[MS2] Al2BAs3 (P3m1), -0.5% uniaxial strain along [0001]: atomic volume = 20 Å³ per atom
[MN15-L] Ba2CrO4 (#139): total magnetic moment per atom = 0.3 μ_B/atom
[r2SCAN] Al6PAs3Sb2 (#156): density ρ = 3.728 g cm⁻³, mean NN distance = 2.477 Å, unit cell dimension a = 4.094 Å, c = 20.29 Å, ⟨dNN⟩ (Al site, 4-fold coordination) = 2.519 Å
[PBEsol] SrMg (#51): atomic volume = 35 Å³ per atom